We ran r²SCAN+U on monoclinic Sr₃Sn₂VO₉ (space group No. 12) and found that its formation energy from the elements is -2.66 eV atom⁻¹.
When Cs3PbCo2F9 (space group P-3m1) is calculated with r²SCAN+U, the formation energy from the elements is -2.67 eV atom⁻¹.
We ran DFT (r2SCAN) on monoclinic NaSb₂F₇·H₂O (space group No. 14) and found that its formation energy from the elements is -2.26 eV atom⁻¹.
When CaV2O6·4H2O (space group P-1) is calculated with DFT (r2SCAN), the formation energy from the elements is -1.80 eV atom⁻¹.
We ran DFT (r2SCAN) on monoclinic Y₆As₂P₃Se (space group No. 12) and found that its formation energy from the elements is -1.93 eV atom⁻¹.
We ran DFT (r2SCAN) on monoclinic Sc₂TiS₄ (space group No. 12) and found that its formation energy from the elements is -1.99 eV atom⁻¹.
We ran DFT (r2SCAN) on orthorhombic HfAgB (space group No. 63) and found that its formation energy from the elements is -0.53 eV atom⁻¹.
We ran DFT (r2SCAN) on VWNiIr (space group Pmmm) and found that its formation energy from the elements is -0.27 eV atom⁻¹.